an interstitial O2 molecule in amorphous In-Ga-Zn oxide (In:Ga:Zn = 1:2:1), at a site beside a void where it rests at charge 0 as a triplet O2 molecule, with O bonded to In at 2.59 Å, and O bonded to In at 2.45 Å, Fermi level at the conduction band minimum, against O2 gas by r²SCAN (remark: a learned potential made the glass; not checked against measurements, and a related check on crystals missed; without dispersion; one site in one model) → defect formation energy, q = 0 0.29 eV, defect formation energy, q = -2 -1.05 eV
non-crystalline SiO2 with 4.1 surface OH groups per square nanometer, reaction O-H* + AlMe2(OiPr) → O-AlMe(OiPr)* + CH4 (AlMe2(OiPr) = isopropoxodimethylaluminium), 1.45 nm² of surface per supercell by r2SCAN+rVV10 (remark: one patch of a glass that a learned potential made; the slab has a lower form) → newly formed Al-O bond length in the product 1.73 angstrom
heavily As-doped 4H-SiC (P6_3mc) with 2.78% substitution on the C sublattice (1.3×10²¹ cm⁻³), neutral dopant in a periodic supercell, hexagonal site with 4 Si neighbors, undoped r2SCAN lattice parameters, 3m site symmetry, without SOC by HSE06 on r2SCAN geometries (remark: this method missed its lab check; another form is close in energy, and other methods may prefer it) → theoretical doping-induced band gap change between the host-like band edges -0.284 eV
substrate-free HfO2 film with a thickness of 8 cation layers, cut parallel to the (110) plane of the polar Pca21 crystal, polar axis along [001], (1×2) surface cell, no adsorbates by r2SCAN+rVV10 (remark: not checked against measurements) → out-of-plane distance between metal-ion layers 1 and 2, numbered from each free surface and averaged over the two 1.296 angstrom, out-of-plane distance between metal-ion layers 2 and 3, numbered from each free surface and averaged over the two 2.209 angstrom, out-of-plane distance between metal-ion layers 3 and 4, numbered from each free surface and averaged over the two 1.483 angstrom, out-of-plane distance between metal-ion layers 4 and 5, numbered from each free surface and averaged over the two 2.116 angstrom
vapor-phase conversion of Rh(CH2CHCH2)3 and Si2H6 into RhH(CH2CHCH2)2 and CH2CHCH2SiH2SiH3 by exchange of ligands by transition-state theory with Eckart tunneling on ωB97M-V//ωB97X-D3(BJ) (remark: not checked against measurements; part of the path wasn't followed, so the barrier may be higher) → log10 k_HPL at 100 °C (k in cm³/molecule/s) -28.8, log10 k_HPL at 200 °C (k in cm³/molecule/s) -25.8, log10 k_HPL at 300 °C (k in cm³/molecule/s) -23.8, log10 k_HPL at 400 °C (k in cm³/molecule/s) -22.4
the reaction CH2OH* → CHOH* + H* on Al-terminated Al3Ti(110) by r2SCAN+rVV10//rev-vdW-DF2 (remark: the same calculation in rev-vdW-DF2 missed its lab check) → activation energy (Ea) relative to the adsorbed reactant state 1.08 eV
HCl adsorbed on bare Au(111), coverage 0.86 per nm², intact by rev-vdW-DF2 (remark: the same calculation in r2SCAN+rVV10 missed its lab check; the real surface's reconstruction is left out) → adsorption energy, negative when adsorption is favourable -0.19 eV
corundum (alumina), substitutional phosphorus impurity at the aluminum site (PAl), charge -2, atom: O with 3 Al at 1.83 to 1.92 Å and 1 P at 1.94 Å, 1.9 Å from the defect by PBEsol ΔSCF on r2SCAN geometries (remark: such values missed their lab check) → O 1s binding energy shift with respect to the pristine bulk -1.19 eV